Calculated properties

crystal	space group	case	theory	electronic DOS in a window of about ±0.2 eV centered on the Fermi energy [states/eV per atom]	Hill-averaged shear modulus GH [GPa]	Hill-averaged Young's modulus [GPa]	elastic stiffness coefficient c11 [GPa]	elastic stiffness coefficient c12 [GPa]	elastic stiffness coefficient c13 [GPa]
intermetallic Ba₄Al	I4/m, No. 87	using the Ba₄Ga cell parameters	GGA-PBEsol	0.981	8.49	20.79	17.95	8.74	7.56